Bi6Ca4O13 (space group Pm), K replacing Ca, on 1 of 8 sublattice sites by HSE06 -> ΔE_sub 4.66 eV
Ba3ScPb2O9 (space group P-3m1) by AM05 -> near-Fermi-level density of states (DOS, window half-width ≈ 0.4 eV) 0.676 states/eV per atom
ZnSrAsF, slab model of the (100) surface, slab thickness of about 8 Å by vdW-DF2 -> EA 3.14 eV
ZrGe2O6, (10-11) film, about 12 Å thick (on the ordered crystal's own axes), with Se for the outermost O by HSEsol+SOC -> calculated minimum direct energy gap 3.492 eV
AlMo6Ti (space group C2/m), neutral Mo vacancy (next to 1 Al, 10 Mo and 3 Ti), 24-atom supercell by TM -> near-Fermi-level density of states (DOS, window half-width ≈ 0.4 eV) 0.859 states/eV per atom
ordered AlP0.25As0.25Sb0.5 (space group Cm) by PBEsol -> bulk modulus K 65 GPa
Al2GeTe (space group I-42d) by MS-PBEl (remark: doubtful) -> effective mass of electrons 0.33 m_0
CoGe2 (space group C2/m), (100) slab, 7.2 Å thin film by PBEsol -> work function 4.71 eV
USb (space group Fm-3m) by r2SCAN -> heat of formation -0.69 eV/atom [experiment: formation enthalpy -138.5 kJ/mol (298.15 K, direct reaction calorimetry)]
KTaO3 (space group C2/c), (001) surface, 10.5 Å film by HISS -> EA 1.76 eV
Nb (space group Im-3m), Cr substituting for Nb, 1 in 32 by WC -> near-Fermi-level density of states (DOS, window half-width ≈ 0.4 eV) 1.411 states/eV per atom
Pt4BaSi4 (space group I4/m), (100) slab, 4.2 Å thin film by r2SCAN (remark: doubtful) -> near-Fermi-level density of states (DOS, window half-width ≈ 0.2 eV) 0.395 states/eV per atom
WTi2Si2 (space group P4/mbm), neutral W vacancy, 30-atom cell, chemical potentials of the pure elements by r2SCAN -> formation energy 2.70 eV
Ga2GeO5 (space group Pnnm), Cr replacing Ge, on 1 of 4 sublattice sites by r2SCAN (remark: doubtful) -> ΔE_sub -0.44 eV
Hf6ScN8 (space group Fm-3m), neutral B at an interstitial site, 60-atom supercell by PBEsol (remark: doubtful) -> near-Fermi-level density of states (DOS, window half-width ≈ 0.4 eV) 0.183 states/eV per atom
Ni5PdFe4 (space group Pmmm) by HSE06 (remark: doubtful: it relaxed to a cell whose proportions differ from the given one's by over 8%) -> calculated Eg 0.00 eV
NiMnS4 (space group C2/m) by HSE06 -> near-Fermi-level density of states (DOS, window half-width ≈ 0.2 eV) 0.130 states/eV per atom, spin polarization P close to the Fermi level 95.59 %, max. atomic spin moment ms 3.342 Bohr magnetons
Sn3Pb3S4Se2 (space group P3m1), neutral Pb-on-Se antisite defect (next to 6 Sn), 36-atom cell, chemical potentials of the pure elements by r2SCAN -> formation energy 2.39 eV
CuLi4NBr2 (space group Immm), (100) slab, 7.3 Å thin film by PBEsol -> surface formation energy 0.79 J/m2
Au3CuCo3Sc2 (space group Cm) by PBEsol -> near-Fermi-level density of states (DOS, window half-width ≈ 0.4 eV) 0.747 states/eV per atom, spin polarization P close to the Fermi level -36.47 %, max. atomic spin moment ms 1.428 Bohr magnetons
SnTe2 (space group P63mc), Sb replacing Te (site 1 of 2), on 1 of 16 sublattice sites by r2SCAN (remark: doubtful: it includes the strain energy of another functional's geometry) -> ΔE_sub 0.15 eV
theta-MnN (space group I4/mmm), Cd substituting for Mn, 1 in 16 by BEEF-vdW (remark: doubtful: it includes the strain energy of another functional's geometry) -> ΔE_sub 3.19 eV
ordered Ge0.75Si0.25 (space group P21/m), (110) slab, film thickness: 10.1 Å, termination: H by HSE06 -> centre-to-centre vertical distance between the film's highest and lowest atoms other than hydrogen 8.853 angstrom, minimum pair distance r_min (H atoms omitted) 2.355 angstrom
corundum-type V2O3, (10-11) slab, 7.9 Å thin film by r2SCAN (remark: doubtful) -> work function 4.40 eV [experiment: V2O3 (R-3c): work function 4.9 eV (average for clean surface)]